Calculated properties

With a mean-field microkinetic model on RPBE//rev-vdW-DF2 (worse than guessing on published processes), we obtain for thermally activated (plasma-free) ALD of Mo$_5$Si$_3$ on Mo$_5$Si$_3$(110) with Si termination, half-cycles in the order MoOCl$_4$, Si$_3$H$_8$ (doses: 10 Pa for 2 s then 100 Pa for 10 s, with 5 s purges) (remark: this model missed its lab check; saturation is unsure, as dense layers rebuild the surface; etching; that may be false, as this functional puts deposition too far uphill; the amount may depend on the film's assumed reach; etching may be this functional's error) a net growth per cycle (GPC) of Mo at 300 °C of -2.2 atoms/nm², a net growth per cycle (GPC) of Si at 300 °C of -1.4 atoms/nm², a net growth per cycle (GPC) of Mo at 400 °C of -9.4 atoms/nm² and a net growth per cycle (GPC) of Si at 400 °C of -5.6 atoms/nm².
Calculations on thermal atomic layer deposition of Mo$_3$Si on the silicon-terminated (110) surface of Mo$_3$Si from Mo(N(CH$_3$)$_2$)4 followed by SiH$_4$ (doses: 10 Pa for 2 s then 100 Pa for 10 s, with 5 s purges) with a mean-field microkinetic model on r2SCAN+rVV10//rev-vdW-DF2 (worse than guessing on published processes) (remark: this model missed its lab check; growth from the precursor alone may be false; the model has no sink for the precursor's carbon, so any that stays limits growth; saturation is unsure, as dense layers rebuild the surface; self-limited growth, off the film's composition, with solid C favoured; the precursor alone deposits more if its residues can form a compound; not yet steady; growth that counts as self-limited may still rise with the dose) yield a net growth per cycle (GPC) of Mo at 300 °C of 0.29 atoms/nm² and a net growth per cycle (GPC) of Si at 300 °C of 0.58 atoms/nm².
With a mean-field microkinetic model on rev-vdW-DF2 (worse than guessing on published processes), we obtain for thermal ALD of Mo on Mo(110) from Mo(PhMe)2, then H2O (doses: 10 Pa for 2 s then 100 Pa for 10 s, with 5 s purges) (remark: this model missed its lab check; the model has no sink for the precursor's carbon, so any that stays limits growth; saturation is unsure, as dense layers rebuild the surface; no growth of Mo, with solid MoC favoured; that may be false, as this functional puts deposition too far uphill) a net growth per cycle (GPC) of Mo at 300 °C of 0.019 atoms/nm².
Calculations on thermal ALD of MoSi2 on Mo/Si-terminated tetragonal MoSi2(110) from Mo(CO)6, then SiH2I2 (doses: 10 Pa for 2 s then 100 Pa for 10 s, with 5 s purges) with a mean-field microkinetic model on optB88-vdW//rev-vdW-DF2 (worse than guessing on published processes) (remark: this model missed its lab check; growth from the precursor alone may be false; the model has no sink for the precursor's carbon, so any that stays limits growth; some by-products' volatility is assumed; unlimited, CVD-like growth from an endless supply of gas, with solid C favoured; the amount may depend on the film's assumed reach; the precursor alone deposits more if its residues can form a compound; not yet steady) yield a net growth per cycle (GPC) of Mo at 400 °C of 58 atoms/nm² and a net growth per cycle (GPC) of Si at 400 °C of 120 atoms/nm².